DFT results

According to r2SCAN+U, gadolinite (Y2Be2FeSi2O10) has a net magnetization of 0.00 μB/atom. At the r2SCAN level, tetragonal Ag1 Ga5 Ti4 (P4/mmm, no. 123) shows a formation energy per atom of -0.41 eV/atom. At the r2SCAN level, tetragonal Au4 Sn4 Zr3 (I-42m, no. 121) shows a formation energy per atom of -0.52 eV/atom. According to r2SCAN+rVV10, rhombohedral Rb3 Se8 Sn1 U3 (R-3m, no. 166) has a density of states at the Fermi level of 0.29 per eV per atom. According to r2SCAN+U, orthorhombic Ce1 Mo1 O8 Zr2 (Cmmm, no. 65) has a volume per atom of 13.2 Å³/atom. At the r2SCAN level, tetragonal Al1 Cu1 Hf2 (P4/mmm, no. 123) shows an interband ε_2 at 3 eV of 13 and an interband ε_2 at 5 eV of 8.0. At the r2SCAN level, Ag3IrF6 (P21/c) shows a CBM effective mass of 0.52 mₑ. At the r2SCAN level, La2Pd3PtAl2 (P3m1) shows a number of 5d electrons per platinum atom in filled states of 9.0, a band center ε_5d − E_F of occupied Pt states of -3.68 eV, a number of 3p electrons per aluminum atom in filled states of 2.0 and a band center ε_3p − E_F of occupied Al states of -3.01 eV. According to r2SCAN+U, monoclinic Co3 O16 P4 V1 (Pm, no. 6) has a N_v at 300 K of 6.2e+20 cm^-3, an energy separation to the next valence band of the same spin of 0.10 eV and a magnitude of the VBM offset between spin channels of 0.44 eV. According to r2SCAN, FeNi6Rh (P-6m2) has a principal component of the electric field gradient at the rhodium site of 2.24 ×10²¹ V/m² and a η_Q(Rh) of 0.00. According to r2SCAN, TlBiMg2O6 (R3) has a formation energy per atom of -1.73 eV/atom. According to r2SCAN, Mg4Pd2Ag3 (P-3m1) has a volume per atom of 16.9 Å³/atom. According to r2SCAN, triclinic ordered Ba0.5Sr0.5Si2O2N2 (P1, no. 1) has a stiffness coefficient c24 of 20.5 GPa, a stiffness coefficient c25 of 26.7 GPa, a stiffness coefficient c26 of -2.7 GPa, a stiffness coefficient c34 of 10.3 GPa, a stiffness coefficient c35 of 10.7 GPa and a stiffness coefficient c36 of 24.0 GPa. At the r2SCAN level, Nb3Be2 (P4/mbm) shows a plasma frequency of 4.47 eV, a root mean square (RMS) electron velocity on the Fermi surface of 3.63 ×10⁵ m/s, a ρλ of 9.42 ×10⁻¹⁶ Ω m², a smallest intraband plasma frequency of 4.01 eV, a highest plasma frequency ω_p in any direction of 5.27 eV and a product of bulk resistivity and mean free path (ρ_0λ) along the optimal axis of 7.47 ×10⁻¹⁶ Ω m². At the r2SCAN+U level, triclinic Cr1 F6 Si1 (P-1, no. 2) shows a shear modulus G of 24.7 GPa, an E of 58.2 GPa, a Poisson's ratio ν of 0.18, a density of 3.43 g cm⁻³, a bulk modulus of 26.3 GPa and a universal elastic anisotropy (A_U) of 5.8. At the r2SCAN+rVV10 level, orthorhombic Au1 F2 (Cmce, no. 64) shows a CBM effective mass of 2.20 mₑ.